Computed values

According to r2SCAN+rVV10, C6H8O4Zn in P2/c has a modulus of rigidity of 7.2 GPa, an elastic modulus (E) of 19.6 GPa, a Poisson's ratio ν of 0.35, a calculated density of 2.03 g/cm3, a bulk modulus of 21.0 GPa and an elastic anisotropy (universal index) of 15. According to r²SCAN, PrGaO3 in Pnma has a minimum Ga–O interatomic distance of 1.98 Å and a minimum Pr–O interatomic distance of 2.39 Å. At the r²SCAN level, AgAu5In in C2/c, no. 15 shows a number of electrons in occupied 5p states per In atom of 2.3 and a centroid of the occupied In 5p PDOS (EF = 0) of -3.96 eV. According to r²SCAN, Ca3CuAu6Ge4 in Imm2 has a ΔHf of -0.51 eV/atom. According to r2SCAN+rVV10, C12H13N3O4 in Cc has an E_above_hull of 303 meV/atom, an E_coh of 4.84 eV/atom and a calculated density of 1.48 g/cm3. According to r²SCAN, HfCuB in Cmcm, no. 63 has an imaginary dielectric function ε2 (interband only) at 3 eV of 18 and an imaginary dielectric function ε2 (interband only) at 5 eV of 9.1. At the r²SCAN level, Sr2NbO4 in I4/mmm shows a L* value of 31, a CIELAB red-green coordinate a* of -4, a CIELAB b* (+ yellow, − blue) of -5 and a chroma in the CIE L*a*b* colour space of 6. According to r²SCAN, Ca3PdIn3Si2 in P-62m has a ρλ along the worst axis of 32.7 ×10⁻¹⁶ Ω m².